Computed values

[LAK on r2SCAN geometries] amorphous Ga-Zn mixed oxide with a molar Ga-to-Zn ratio of 1:2, O atom (bonded to 1 Ga and 2 Zn; 3.16 Å from the defect) at an O vacancy (charge 0; the missing O was bonded to 1 Ga and 2 Zn; nearest metals Ga at 1.5 Å, Zn at 1.5 Å, Zn at 1.9 Å, Ga at 3.0 Å and Zn at 3.3 Å) (remark: such values missed their lab check; a learned potential made the glass; the sign means little, as η is near 1): electric quadrupole coupling constant C_Q of the O-17 nucleus = 2.92 MHz
[r2SCAN] amorphous InGaZnO_x (In/Ga/Zn molar ratio 1/2/1), O atom (bonded to 2 In and 2 Zn; 3.99 Å from the defect) at an O vacancy with one H 2.3 Å away (charge -1; as H on metal; the missing O was bonded to 1 In, 2 Ga and 1 Zn; the metals nearest to the vacant site are Ga at 1.6 Å, In at 1.7 Å, Ga at 2.5 Å, Zn at 2.6 Å and In at 3.7 Å) (remark: such values missed their lab check; a learned potential made the glass; metals trap two of the electrons, and in HSE06 such forms are almost never as stable as charge +1): electric quadrupole coupling constant C_Q of the O-17 nucleus = -1.62 MHz, EFG asymmetry parameter η = 0.78
[HSE06 on r2SCAN geometries] amorphous Ga-Zn oxide (Ga:Zn = 1:5), O atom (bonded to 1 Ga and 2 Zn; 3.93 Å from the defect) at interstitial H (charge +1; as a hydroxyl; nearest metals Zn at 2.4 Å, Zn at 2.5 Å, Zn at 2.6 Å, Zn at 2.6 Å and Ga at 2.8 Å) (remark: such values missed their lab check; a learned potential made the glass): electric quadrupole coupling constant C_Q of the O-17 nucleus = -4.13 MHz
[LAK on r2SCAN geometries] amorphous In-Zn oxide (In:Zn = 1:3), O atom (bonded to 1 In and 3 Zn; 3.77 Å from the defect) at an O vacancy (charge +2; the missing O was bonded to 4 Zn; nearest metals Zn at 1.8 Å, Zn at 1.9 Å, Zn at 2.0 Å, Zn at 2.1 Å and Zn at 3.0 Å) (remark: such values missed their lab check; a learned potential made the glass): electric quadrupole coupling constant C_Q of the O-17 nucleus = -2.48 MHz
[LAK on r2SCAN geometries] amorphous Ga-Zn mixed oxide with a molar Ga-to-Zn ratio of 1:1, O atom (bonded to 1 Ga and 2 Zn at 1.81 to 1.95 Å), pristine, quenched model 3 (remark: such values missed their lab check; a learned potential made the glass): electric quadrupole coupling constant C_Q of the O-17 nucleus = 4.48 MHz
[HSE06 on r2SCAN geometries] amorphous InGaZnO_x (In/Ga/Zn molar ratio 4/2/3), O atom (bonded to 3 In and 1 Zn; 3.66 Å from the defect) at an O vacancy holding one H (charge -1; as H on metal; the missing O was bonded to 2 In and 1 Ga; nearest metals In at 1.8 Å, In at 1.8 Å, Ga at 2.1 Å, In at 3.1 Å and Ga at 3.2 Å) (remark: such values missed their lab check; a learned potential made the glass; it may ionize in a larger cell; metals trap two of the electrons, and in HSE06 such forms are almost never as stable as charge +1; the sign means little, as η is near 1): electric quadrupole coupling constant C_Q of the O-17 nucleus = -3.25 MHz
[LAK on r2SCAN geometries] amorphous InGaZnO₄, O atom (bonded to 3 In and 1 Zn; 2.83 Å from the defect) at an O vacancy holding one H (charge -1; as H on metal; the missing O was bonded to 2 In and 2 Zn; nearest metals Zn at 1.8 Å, Zn at 2.0 Å, In at 2.1 Å, In at 2.6 Å and Zn at 3.8 Å) (remark: such values missed their lab check; a learned potential made the glass; it may ionize in a larger cell; metals trap two of the electrons, and in HSE06 such forms are almost never as stable as charge +1; the sign means little, as η is near 1): electric quadrupole coupling constant C_Q of the O-17 nucleus = 2.04 MHz
[r2SCAN] amorphous In₂O₃, O atom (bonded to 4 In; to 3 In without the defect; 2.87 Å from the defect) at an O vacancy holding one H (charge -1; as H on metal; the missing O was bonded to 4 In; nearest metals In at 1.9 Å, In at 2.2 Å, In at 2.4 Å, In at 2.4 Å and In at 3.4 Å) (remark: such values missed their lab check; a learned potential made the glass; it may ionize in a larger cell; metals trap two of the electrons, and in HSE06 such forms are almost never as stable as charge +1; includes a lasting rearrangement of the glass): electric quadrupole coupling constant C_Q of the O-17 nucleus = 4.67 MHz, EFG asymmetry parameter η = 0.50